First-principles data

| Crystal | Space group | System | Functional | Remark | Result |
|---|---|---|---|---|---|
| Cu10In5B5Se18Br2 | P1 | middle pair | r²SCAN+rVV10 | - | interaction energy of the pair (negative for attraction) -0.744 eV |
| monoclinic CrV4Ti (010) | C2/m | 8.3 Å slab | r²SCAN+rVV10 | - | surface energy 2.7 J/m2 |
| orthorhombic ordered In0.625Ga0.375 | Fmmm | - | r²SCAN+D3(BJ) | - | formation energy 0.1 eV/atom |
| rhombohedral TaZr3S8 | R-3m | - | r²SCAN+D3(BJ) | - | lattice constant a 7.180 Å; lattice constant c 17.83 Å; density 4.451 g/cm³; mean distance to the nearest neighbour 2.503 Å; mean spacing of the layers 5.943 Å |
| Li2NiIn | F-43m | Au substituting for Li (next to 4 Li and 4 Ni), 1 in 16 | r²SCAN+rVV10 | - | density of states within about 0.4 eV of the Fermi level 0.435 states/eV per atom |
| rhombohedral In7As3Sb4 | R3m | Sn-on-Sb substitution (site 4 of 4), 8.33% Sn doping | HSE06 hybrid DFT | doubtful | net spin moment of the cell 0.496 μB; largest spin moment on one atom 0.042 μB |
| monoclinic Sn3S2Se4 | C2/m | sheet, 2-layer-thick film | HSE06@PBE | - | ionization energy 6.5 eV |
| Ni3C | R-3c | - | HSE06 hybrid DFT | - | volume 10 Å³/atom |
| orthorhombic ordered AgTe0.5S0.5 (100) | Cmc2_1 | 4.4 Å slab | r²SCAN+rVV10 | doubtful: it includes the strain energy of another functional's geometry | surface energy 0.4 J/m2 |
| monoclinic BiSr3Ba3Sb2Cl3 | Cm | - | LAK | doubtful | mean electron effective mass 0.45 m_e |
| rhombohedral HfCuNS | R-3m | - | DD-PBE0 | - | calculated widest gap near the Fermi level 1.589 eV; calculated gap between filled and empty levels 1.589 eV |
| orthorhombic GaAu | Pnma | Al-on-Ga substitution, 1 in every 16 substituted | r²SCAN+rVV10 | - | density of states within about 0.4 eV of the Fermi level 0.254 states/eV per atom |